Computed values

ωB97M-V//ωB97X-D3(BJ) gives gaseous Ru(CH3O)F4 a spin-state splitting ΔE_DQ = E(doublet) − E(quartet) of 33.9 kJ/mol.